Computed values

Be<sub>3</sub>ZnSe<sub>4</sub> (space group P-43m, No. 215) was studied in r2SCAN, where its dν/dP of the highest-wavenumber mode equals 8.0 cm-1/GPa, its mode Grüneisen parameter of the highest-frequency phonon equals 1.10, its minimum Grüneisen coefficient of vibrational modes with wavenumbers of at least 50 cm-1 equals -0.3 and its bulk modulus of elasticity equals 76 GPa.